Q: What does r2SCAN meta-GGA give for Fe8In2Si in C2/m?
A: The ρ_calc is 7.94 g/cm³, the decomposition energy (negative if stable) is 136 meV/atom, the crystal binding energy relative to isolated atoms is 4.21 eV atom⁻¹ and the density of states at the Fermi level is 0.39 per eV per atom.

Q: What does r2SCAN meta-GGA give for wurtzite-stannite copper zinc silicon sulfide?
A: The lattice thermal conductivity κ_a at 300 K from r2SCAN BTE calculations is 7.83 W/mK, the κ_lat,b (300 K, BTE, r2SCAN) is 6.57 W/mK, the lattice thermal conductivity along [001] at 300 K obtained by solving the BTE with r2SCAN force constants is 8.53 W/mK, the MFP below which phonons contribute 50% of κ_lat at 300 K (r²SCAN, BTE) is 191.1 nm, the average LTC at 300 K excluding isotope scattering, from r2SCAN Boltzmann transport calculations is 7.70 W/mK and the four-phonon scattering fraction for heat-carrying modes at 300 K from the Boltzmann transport equation with r2SCAN is 12.8 %.

Q: What does r2SCAN meta-GGA give for KTl(CN)4 in I41/a?
A: The ρ_calc is 2.79 g/cm³, the decomposition energy (negative if stable) is 493 meV/atom and the crystal binding energy relative to isolated atoms is 4.92 eV atom⁻¹.

Q: What does r2SCAN meta-GGA give for As3GeHf2 in P-4m2?
A: The formation enthalpy is -0.79 eV atom⁻¹.

Task: estimate the r2SCAN meta-GGA result for CdMgTe4Zn2 in I-42m.
Answer: r2SCAN electronic dielectric constant 6.92

Task: estimate the r2SCAN+rVV10, from the Fermi surface result for As4TeY5 in Immm.
Answer: mean intraband plasma frequency 3.22 eV

Q: What does Meep, on r2SCAN give for MgZr2Cd in P4mm?
A: The photomask dense-line image contrast is 93.2 % and the mask's best-focus shift between two pitches is 15.1 nm.

Task: estimate the r2SCAN meta-GGA result for Ba2O3Zn in C2/c.
Answer: lattice thermal conductivity κ_a at 300 K from r2SCAN BTE calculations 1.81 W/mK, κ_lat,b (300 K, BTE, r2SCAN) 1.85 W/mK, lattice thermal conductivity along [001] at 300 K obtained by solving the BTE with r2SCAN force constants 2.19 W/mK, MFP below which phonons contribute 50% of κ_lat at 300 K (r²SCAN, BTE) 31.5 nm, average LTC at 300 K excluding isotope scattering, from r2SCAN Boltzmann transport calculations 1.95 W/mK and four-phonon scattering fraction for heat-carrying modes at 300 K from the Boltzmann transport equation with r2SCAN 8.6 %